Q: What does PBE+D3(BJ) give for tin incorporated on the arsenic sublattice in Li4Zn4AsP3 [P-43m] (substituted fraction x = 1/4) (remark: doubtful: it includes the strain energy of another functional's geometry)?
A: The ΔE_sub is 2.1 eV.

Task: estimate the PBE+D3(BJ) result for aluminum incorporated on the germanium sublattice (site 1 of 3) in SnGe3C4 [Pm] (substituted fraction x = 1/12) (remark: doubtful: it includes the strain energy of another functional's geometry).
Answer: ΔE_sub -0.8 eV

Q: What does LDA give for carbon incorporated on the boron sublattice (site 1 of 2) in Rh6B2Sn5 [P-62m] (substituted fraction x = 1/4) (remark: doubtful: it includes the strain energy of another functional's geometry)?
A: The ΔE_sub is 1.6 eV.

Q: What does PET-OMat-S (machine-learned potential) give for molybdenum incorporated on the tantalum sublattice in TaNbVN3 [R3] (substituted fraction x = 1/4)?
A: The ΔE_sub is 1.4 eV.

Task: estimate the PET-OMAD-S (machine-learned potential) result for zinc incorporated on the copper sublattice (site 1 of 3) in Cu10Hg2Sb4S13 [I-42m] (substituted fraction x = 1/10).
Answer: ΔE_sub -0.6 eV

Task: estimate the PBE result for Ti substituting for Nb in HfNbCN [R3m] (1 in 7).
Answer: ΔE_sub -0.9 eV

Q: What does PBE give for vanadium incorporated on the molybdenum sublattice in cubic Laves phase ZrMo2 (substituted fraction x = 1/16) (remark: doubtful: it includes the strain energy of another functional's geometry)?
A: The ΔE_sub is 0.0 eV.

Q: What does r²SCAN give for oxygen incorporated on the nitrogen sublattice (site 1 of 5) in YSc2In2N5 [Imm2] (substituted fraction x = 1/15)?
A: The ΔE_sub is -2.3 eV.

Task: estimate the PBEsol result for zinc incorporated on the gallium sublattice in a sheet of GaAlO3 (substituted fraction x = 1/7).
Answer: ΔE_sub 1.8 eV

Q: What does PBE+D3(BJ) give for indium incorporated on the germanium sublattice in GeSi3C3Sn [P3m1] (substituted fraction x = 1/4) (remark: doubtful: it includes the strain energy of another functional's geometry)?
A: The ΔE_sub is 0.2 eV.

Q: What does MACE-MPA-0 (machine-learned potential) give for calcium incorporated on the strontium sublattice in SrRuO3 [Imma] (substituted fraction x = 1/6)?
A: The ΔE_sub is 0.0 eV.

Task: estimate the PET-MAD-S 1.6 (machine-learned potential) result for tantalum incorporated on the hafnium sublattice in HfZrTi2N4 [I4/mmm] (substituted fraction x = 1/4).
Answer: ΔE_sub 1.6 eV

Q: What does PBE+D3 give for Se substituting for As (site 2 of 3) in GaAl5P3As3 [P1] (1 in 6) (remark: doubtful: it includes the strain energy of another functional's geometry)?
A: The ΔE_sub is 0.4 eV.

Task: estimate the PBE result for lithium incorporated on the magnesium sublattice in SrMgF4 [Cmc21] (substituted fraction x = 1/4).
Answer: ΔE_sub 5.3 eV

Q: What does PW91 give for Au substituting for Ag in Mg2PdAg [Cmmm] (under +1.2% of biaxial strain in the (110) plane, 1 in 8) (remark: doubtful: it includes the strain energy of another functional's geometry)?
A: The ΔE_sub is -0.8 eV.

Task: estimate the r2SCAN+D4 result for a substitutional bromine impurity in trigonal Se [P3121] (substituted fraction x = 1/27) (remark: doubtful: it includes the strain energy of another functional's geometry).
Answer: ΔE_sub 0.7 eV

Task: estimate the SevenNet-0 (machine-learned potential) result for Sb substituting for Te (next to 1 Hf and 2 Ti) in HfTiSe2Te2 [Pm] (1 in 8) (remark: doubtful: it includes the strain energy of another functional's geometry).
Answer: ΔE_sub 0.9 eV

Task: estimate the SCAN result for B substituting for Al (next to 9 Al and 3 Cu) in CuAl3 [C2/m] (1 in 27) (remark: doubtful: it includes the strain energy of another functional's geometry).
Answer: ΔE_sub 2.1 eV

Task: estimate the PET-OMat-S (machine-learned potential) result for mercury incorporated on the aluminum sublattice in In2GaAlO6 [R3] (substituted fraction x = 1/4).
Answer: ΔE_sub 8.0 eV

Q: What does PBE give for tungsten incorporated on the niobium sublattice in Li2TaNbO6 [R3] (substituted fraction x = 1/4) (remark: doubtful: it includes the strain energy of another functional's geometry)?
A: The ΔE_sub is 3.1 eV.

Task: estimate the SevenNet-0+D3(BJ) (machine-learned potential) result for boron incorporated on the silicon sublattice in SiS2 [P21/c] (substituted fraction x = 1/12).
Answer: ΔE_sub 1.2 eV

Q: What does optB88-vdW give for arsenic incorporated on the silicon sublattice (next to 4 Co) in Co2NiSi6 [P-3m1] (substituted fraction x = 1/24) (remark: doubtful: it includes the strain energy of another functional's geometry)?
A: The ΔE_sub is 0.9 eV.

Q: What does rev-vdW-DF2 give for zinc incorporated on the mercury sublattice in LiMgPdHg [F-43m] (substituted fraction x = 1/8) (remark: doubtful: it includes the strain energy of another functional's geometry)?
A: The ΔE_sub is -0.1 eV.

Q: What does PBEsol give for indium incorporated on the cadmium sublattice (next to 6 S) in Cd4S3Te [R-3m] (substituted fraction x = 1/16)?
A: The ΔE_sub is -0.1 eV.

Q: What does PBE+D3(BJ) give for tellurium incorporated on the selenium sublattice in In2SeS [R3m] (substituted fraction x = 1/7)?
A: The ΔE_sub is 0.6 eV.

Task: estimate the PBE result for cadmium incorporated on the aluminum sublattice in MoAlB MAB phase (substituted fraction x = 1/10) (remark: doubtful: it includes the strain energy of another functional's geometry).
Answer: ΔE_sub 1.8 eV

Q: What does PBEsol give for indium incorporated on the zinc sublattice (next to 5 Pt and 1 Zn) in Pt3Zn3Ge2 [Pm] (substituted fraction x = 1/12)?
A: The ΔE_sub is 0.0 eV.

Q: What does PBEsol give for silicon incorporated on the phosphorus sublattice in Ga2Al2N3P [P3m1] (substituted fraction x = 1/4)?
A: The ΔE_sub is 1.4 eV.

Task: estimate the PET-OMat-S+D3(BJ) (machine-learned potential) result for Se substituting for Cl in Ti2N2ClBr [R3m] (1 in 4).
Answer: ΔE_sub 2.1 eV

Task: estimate the LDA result for gallium incorporated on the silicon sublattice (site 2 of 4) in SiGe [Cm] (substituted fraction x = 1/16) (remark: doubtful: it includes the strain energy of another functional's geometry).
Answer: ΔE_sub 0.4 eV

Q: What does PBEsol give for gallium incorporated on the silicon sublattice (site 2 of 2) in HfZrSi2O8 [I-4m2] (substituted fraction x = 1/6)?
A: The ΔE_sub is 6.1 eV.

Task: estimate the MACE-MPA-0 (machine-learned potential) result for strontium incorporated on the potassium sublattice (16-fold site) in K3LiGe4 [Pnma] (substituted fraction x = 1/12).
Answer: ΔE_sub -0.2 eV